Calculated properties

With r²SCAN+rVV10, we obtain for an antimony-for-arsenic substitution in triclinic CuCo2As2O8 (P-1, triclinic) (sublattice concentration 1/8) a net magnetic moment of the simulation cell (spin only) of 28 μB and a largest on-site spin moment of 2.645 μB.

With r²SCAN+D3(BJ), we obtain for a neutral vacant chlorine site in trigonal vanadium trichloride (P-31m, trigonal) (24-atom supercell) a net magnetic moment of the simulation cell (spin only) of 13 μB and a largest on-site spin moment of 1.999 μB.

With r²SCAN+D3(BJ)-ATM, we obtain for a bismuth-for-silicon substitution in monoclinic CaZrSi2O7 (C2, monoclinic) (sublattice concentration 1/6) a net magnetic moment of the simulation cell (spin only) of 1 μB and a largest on-site spin moment of 0.291 μB.

Calculations on a tungsten-for-tantalum substitution in triple perovskite barium cobalt tantalate (sublattice concentration 1/4) with r2SCAN yield a net magnetic moment of the simulation cell (spin only) of 5 μB and a largest on-site spin moment of 2.440 μB.

Calculations on a tellurium-for-bromine substitution in hexagonal NaBrF2 (P6_3/mmc, hexagonal) (sublattice concentration 1/8) with Hartree-Fock (remark: doubtful: the cell's symmetry or starting geometry may have kept it from a lower structure) yield a net magnetic moment of the simulation cell (spin only) of 1 μB.

With rev-vdW-DF2, we obtain for an antimony-for-sulfur substitution (site 4 of 5) in rhombohedral Cd2Zn5S5Se2 (R3m, rhombohedral) (sublattice concentration 1/15) (remark: doubtful: the moment doesn't fit the electron count, so bands are partly filled on this k-mesh) a net magnetic moment of the simulation cell (spin only) of 0.749 μB and a largest on-site spin moment of 0.169 μB.

With PBEsol, we obtain for an iridium-for-magnesium substitution in wurtz-stannite MgCu2SiS4 (sublattice concentration 1/4) a net magnetic moment of the simulation cell (spin only) of 1 μB and a largest on-site spin moment of 0.413 μB.

With r2SCAN, we obtain for In substituting for Co (site 1 of 2) in Co3Se4O10Cl2 (C2/m) (1 in 6) a net magnetic moment of the simulation cell (spin only) of 14 μB and a largest on-site spin moment of 2.582 μB.

With r2SCAN, we obtain for a neutral Ga-on-As antisite in chalcopyrite GaAlAs2 (I-42d) (40-atom cell) a net magnetic moment of the simulation cell (spin only) of 2 μB and a largest on-site spin moment of 0.273 μB.

Calculations on Er substituting for In in zinc-blende InP (F-43m) (1 in 16) with PBEsol yield a net magnetic moment of the simulation cell (spin only) of 2.96 μB and a largest on-site spin moment of 2.657 μB.

With PBEsol, we obtain for neutral aluminum on the arsenic site (next to 4 Al) in tetragonal ordered In0.2Al0.8P0.4As0.6 (I-4m2, tetragonal) (30-atom supercell) (remark: doubtful: the moment doesn't fit the electron count, so bands are partly filled on this k-mesh) a net magnetic moment of the simulation cell (spin only) of 1.038 μB and a largest on-site spin moment of 0.176 μB.

Calculations on a silver-for-rhodium substitution in cubic MgFeRhPt (F-43m, cubic) (sublattice concentration 1/8) with rMS-RPBEl (remark: doubtful) yield a net magnetic moment of the simulation cell (spin only) of 32.92 μB.

With r2SCAN, we obtain for a boron-for-germanium substitution in thortveitite-type scandium digermanate (C2/m, monoclinic) (sublattice concentration 1/6) a net magnetic moment of the simulation cell (spin only) of 1 μB and a largest on-site spin moment of 0.536 μB.

With r²SCAN+D3(BJ)-ATM, we obtain for a neutral vacant hydrogen site in a sheet of H3OBr (35-atom supercell) a net magnetic moment of the simulation cell (spin only) of 1 μB and a largest on-site spin moment of 0.406 μB.

With r²SCAN+rVV10, we obtain for a manganese-for-niobium substitution in trigonal niobium hemicarbide (P-3m1, trigonal) (sublattice concentration 1/18) (remark: doubtful) a net magnetic moment of the simulation cell (spin only) of 2.607 μB.

Calculations on a neutral helium interstitial defect in monoclinic BaCoS2O8 (C2/m, monoclinic) (36-atom supercell) with r2SCAN yield a net magnetic moment of the simulation cell (spin only) of 9 μB and a largest on-site spin moment of 2.667 μB.

With PBEsol, we obtain for a copper-for-germanium substitution in cubic Fe3Ge (Pm-3m, cubic) (sublattice concentration 1/8) (remark: doubtful) a net magnetic moment of the simulation cell (spin only) of 52.32 μB.

With r2SCAN, we obtain for a zinc-for-aluminum substitution in johachidolite CaAlB3O7 (sublattice concentration 1/4) a net magnetic moment of the simulation cell (spin only) of 1 μB and a largest on-site spin moment of 0.188 μB.

With r2SCAN, we obtain for a neutral Te-on-I antisite in a sheet of CoTeI (36-atom cell) (remark: doubtful: the moment doesn't fit the electron count, so bands are partly filled on this k-mesh) a net magnetic moment of the simulation cell (spin only) of 2.445 μB and a largest on-site spin moment of 0.507 μB.

Calculations on a silicon-for-gallium substitution (2-fold site) in tetragonal FeGa5 (I4/mcm, tetragonal) (sublattice concentration 1/20) with HSE06 (remark: doubtful) yield a net magnetic moment of the simulation cell (spin only) of 8.398 μB.

Calculations on a neutral vacant selenium site in cubic Y2MnSe4 (Fd-3m, cubic) (28-atom supercell) with r2SCAN (remark: doubtful: the moment doesn't fit the electron count, so bands are partly filled on this k-mesh) yield a net magnetic moment of the simulation cell (spin only) of 18.11 μB and a largest on-site spin moment of 4.478 μB.

Calculations on As substituting for O (site 1 of 3) in Ta2O5 (Pmmn) (10% As) with PBEsol (remark: doubtful: the moment doesn't fit the electron count, so bands are partly filled on this k-mesh) yield a net magnetic moment of the simulation cell (spin only) of 0.714 μB and a largest on-site spin moment of 0.314 μB.

With SCAN0, we obtain for a platinum-for-boron substitution in tetragonal magnesium boronitride (P4/mmm, tetragonal) (sublattice concentration 1/8) (remark: doubtful: the moment doesn't fit the electron count, so bands are partly filled on this k-mesh) a net magnetic moment of the simulation cell (spin only) of 1.5 μB and a largest on-site spin moment of 0.724 μB.

With r2SCAN, we obtain for a nitrogen-for-oxygen substitution in rhombohedral LaOH (R-3m, rhombohedral) (sublattice concentration 1/8) a net magnetic moment of the simulation cell (spin only) of 1 μB and a largest on-site spin moment of 0.711 μB.

Calculations on a cobalt-for-chromium substitution (site 1 of 2) in rhombohedral MnCr2GeTe6 (R3, rhombohedral) (sublattice concentration 1/6) with HSE06 yield a net magnetic moment of the simulation cell (spin only) of 25.7 μB and a largest on-site spin moment of 4.028 μB.

With PBEsol, we obtain for a neutral vacant fluorine site in tetragonal Rb2ReFCl5 (I4mm, tetragonal) (36-atom supercell) a net magnetic moment of the simulation cell (spin only) of 12.97 μB.

Calculations on a neutral vacant selenium site (next to 2 Cr, 1 Ga and 1 Zn) in rhombohedral Zn2Cr3GaSe8 (R-3m, rhombohedral) (28-atom supercell) with r²SCAN+rVV10 (remark: not the ground state; doubtful: the moment doesn't fit the electron count, so bands are partly filled on this k-mesh) yield a net magnetic moment of the simulation cell (spin only) of 19.8 μB and a largest on-site spin moment of 3.437 μB.

Calculations on a mercury-for-sodium substitution in trigonal sodium hexafluorostannate(IV) (P-31m, trigonal) (sublattice concentration 1/6) with r2SCAN yield a net magnetic moment of the simulation cell (spin only) of 1 μB and a largest on-site spin moment of 0.357 μB.

Calculations on an antimony-for-silicon substitution (site 1 of 2) in y-YPS (sublattice concentration 1/8) with PBEsol yield a net magnetic moment of the simulation cell (spin only) of 1 μB and a largest on-site spin moment of 0.173 μB.

Calculations on neutral nickel on the manganese site in double perovskite Sm2MnNiO6 (40-atom supercell) with r2SCAN yield a net magnetic moment of the simulation cell (spin only) of 57 μB and a largest on-site spin moment of 4.877 μB.

Calculations on a nitrogen-for-carbon substitution in tetragonal aluminium monoxycarbide (P-4m2, tetragonal) (sublattice concentration 1/8) with revM06 (remark: doubtful) yield a net magnetic moment of the simulation cell (spin only) of 0.500 μB and a largest on-site spin moment of 0.009 μB.

Calculations on a neutral C vacancy (site 1 of 2) in a sheet of ZnB2C8N8 (19-atom cell) with PBEsol+U yield a net magnetic moment of the simulation cell (spin only) of 2 μB and a largest on-site spin moment of 1.229 μB.